Computed values

With ωB97M-V//ωB97X-D3(BJ), we obtain for the gas-phase dissociation SiH(NMe2)2⁺ → Si(NMe2)2 + H⁺ (remark: not checked against measurements) a D(0 K) of 9.86 eV.